Simulation summary

compound; space group; case; functional; remark; result
NaInTiF6; P312; neutral V_F defect, 27-atom host supercell; r2SCAN; -; "net magnetic moment of the simulation cell (spin only) 1 μB; largest on-site spin moment 0.595 μB"
HfTa5Mo6 (001) surface; Immm; d_slab = 20.4 Å; HSEsol; -; DOS within ~0.2 eV of EF 0.708 states/eV per atom
Sr4Si3GeF4; Pm; -; PBEsol; -; E_f -2.1 eV atom⁻¹
PbSn5Se6; C2/m; neutral F_i defect, 36-atom host supercell; r2SCAN; doubtful: the cells may differ in a second way, such as a distortion that only some of them made, so their differences needn't come from the stated change; displacement d_max of the most displaced host atom 0.382 Å